compound & case & functional & remark & result \\
\hline
InGaZnO$_{4}$ (amorphous, low density, 5.53 g/cm³) & O atom (bonded to 2 In and 1 Ga at 1.85 to 2.09 Å), melt-quench model no. 3, without defects & HSE06 on r2SCAN geometries & such values missed their lab check; a learned potential made the glass & quadrupole coupling C_Q of ¹⁷O 6.44 MHz \\
a-In$_{2}$O$_{3}$ & O atom (bonded to 3 In; 3.63 Å from the defect) at interstitial H (charge +1; as a hydroxyl; nearest metals In at 2.6 Å, In at 2.6 Å, In at 2.6 Å, In at 3.1 Å and In at 3.5 Å) & HSE06 on r2SCAN geometries & such values missed their lab check; a learned potential made the glass & quadrupole coupling C_Q of ¹⁷O 5.96 MHz \\
amorphous multicomponent oxide with In, Ga and Zn cations in a mole ratio of 2:1:1 & O atom (bonded to 1 In and 3 Zn; 3.12 Å from the defect) at an O vacancy (charge 0; the missing O was bonded to 1 In, 1 Ga and 2 Zn; nearest metals In at 1.5 Å, Ga at 1.8 Å, Zn at 1.8 Å, Zn at 2.8 Å and Ga at 3.7 Å) & HSE06 on r2SCAN geometries & such values missed their lab check; a learned potential made the glass & quadrupole coupling C_Q of ¹⁷O 2.11 MHz \\
amorphous In-Ga-Zn oxide (In:Ga:Zn = 1:1:4) & O atom (bonded to 2 Ga and 1 Zn at 1.84 to 1.96 Å), defect-free, quenched sample 1 & LAK on r2SCAN geometries & such values missed their lab check; a learned potential made the glass & quadrupole coupling C_Q of ¹⁷O 5.08 MHz \\
a-Ga$_{2}$O$_{3}$ & O atom (bonded to 3 Ga; 3.62 Å from the defect) (the lower in coupling of 2 such) at an O vacancy holding one H (charge -1; as H on metal; the missing O was bonded to 3 Ga; nearest metals Ga at 1.7 Å, Ga at 1.8 Å, Ga at 2.5 Å, Ga at 3.0 Å and Ga at 3.7 Å) & r2SCAN meta-GGA & such values missed their lab check; a learned potential made the glass; metals trap two of the electrons, and in HSE06 such forms are almost never as stable as charge +1 & quadrupole coupling C_Q of ¹⁷O -6.33 MHz; field-gradient asymmetry η 0.63 \\
amorphous multicomponent oxide with In, Ga and Zn cations in a mole ratio of 1:1:2 & O atom (bonded to 1 In, 2 Ga and 1 Zn; 2.70 Å from the defect) at interstitial H (charge -1; as H on metal; nearest metals Ga at 1.6 Å, Zn at 2.1 Å, Ga at 2.6 Å, Zn at 2.7 Å and Ga at 3.1 Å) & LAK on r2SCAN geometries & such values missed their lab check; a learned potential made the glass; usually not the lowest form at this charge & quadrupole coupling C_Q of ¹⁷O 1.97 MHz \\
amorphous multicomponent oxide with In, Ga and Zn cations in a mole ratio of 2:2:1 & O atom (bonded to 1 In, 1 Ga and 2 Zn at 1.87 to 2.36 Å), melt-quench model no. 7, without defects & HSE06 on r2SCAN geometries & such values missed their lab check; a learned potential made the glass & quadrupole coupling C_Q of ¹⁷O 2.18 MHz \\
amorphous In-Ga-O with In:Ga = 1:1 & O atom (bonded to 4 In; 3.66 Å from the defect) at an O vacancy holding two H (charge +2; as one H on metal and a hydroxyl; the missing O was bonded to 2 In and 1 Ga; nearest metals Ga at 1.9 Å, In at 2.3 Å, In at 2.3 Å, Ga at 3.6 Å and In at 3.7 Å) & r2SCAN meta-GGA & such values missed their lab check; a learned potential made the glass & quadrupole coupling C_Q of ¹⁷O -3.26 MHz; field-gradient asymmetry η 0.58 \\
amorphous multicomponent oxide with In, Ga and Zn cations in a mole ratio of 4:2:3 & O atom (bonded to 2 In and 1 Ga; 3.92 Å from the defect) at interstitial H (charge +1; as a hydroxyl; nearest metals Zn at 2.4 Å, In at 2.5 Å, Zn at 2.5 Å, In at 2.6 Å and In at 2.6 Å) & r2SCAN meta-GGA & such values missed their lab check; a learned potential made the glass & quadrupole coupling C_Q of ¹⁷O 4.68 MHz; field-gradient asymmetry η 0.60 \\
amorphous In-Zn oxide (In:Zn = 1:3) & O atom (bonded to 1 In and 2 Zn; to 3 In and 2 Zn without the defect; 2.75 Å from the defect) at an O vacancy holding two H (charge +2; as one H on metal and a hydroxyl; the missing O was bonded to 1 In and 3 Zn; nearest metals Zn at 2.0 Å, Zn at 2.3 Å, Zn at 2.4 Å, In at 2.4 Å and Zn at 3.2 Å) & HSE06 on r2SCAN geometries & such values missed their lab check; a learned potential made the glass & quadrupole coupling C_Q of ¹⁷O 2.42 MHz \\